Bi₂ZnCuY₂O₂ (space group P-4m2)
functional: HSE
frequency of the lowest Γ-point optical mode (negative values denote imaginary frequencies): 51.66 cm^-1

NiMg₂ (space group I4/mcm)
functional: HSE
remark: doubtful: it includes the strain energy of another functional's geometry
formation energy from the elements: -0.17 eV atom⁻¹
observed: NiMg2 (hexagonal, P6222): formation enthalpy = -12.4 kcal/mol, or -0.179 eV/atom (298 K)

AlTiAu₂ (space group Fm-3m), fixed Zr₂TiAl cell
functional: GGA-PBEsol
N(E) within ~0.2 eV of EF: 0.678 states/eV per atom
mean Fermi speed: 3.660 10⁵ m/s

HfLaAs (space group P4/nmm)
functional: HSEsol
remark: without LO-TO splitting
highest Γ-point phonon frequency: 195 cm^-1